orthorhombic Y₃BiO₇ (space group Cmcm); r2SCAN meta-GGA; calculated electronic band gap 1.92 eV
tetragonal CHN (space group I4mm), at 3 GPa; DD-RSH-CAM; calculated electronic band gap 10.34 eV
orthorhombic BaCaHf₂O₆ (space group Imm2), in the SrCaHf₂O₆ lattice; DD-PBE0; calculated electronic band gap 6.36 eV
Be2C3 (space group Pnnm), +3.6% uniaxial strain along [010]; DSH; calculated electronic band gap 1.89 eV
Hf3S2Se3Te (space group P3m1), -2.4% biaxial strain in the (0001) plane; HSE06+D3(BJ); calculated electronic band gap 0.00 eV
tetragonal SrPbCu₄O₄ (space group I4̄m2); HSE06 hybrid DFT; calculated electronic band gap 2.45 eV
trigonal LiMgTeI (space group P3m1); DFT (PBEsol); calculated electronic band gap 2.69 eV
cubic NbPtIn (space group F4̄3m); GW (G0W0 from r2SCAN); calculated electronic band gap 1.03 eV